Crystal, Case, Method, Mo 4d share of the orbital emptied by vertical ionization [%], Cl 3p share of the orbital emptied by vertical ionization [%], N 2p share of the orbital emptied by vertical ionization [%], Root-mean-square radius of the orbital emptied by vertical ionization [Å]
gaseous MoCl(NCMe)2, name: bis(acetonitrile)chloromolybdenum, ωB97M-V//ωB97X-D3(BJ), 79, 8, 6, 1.4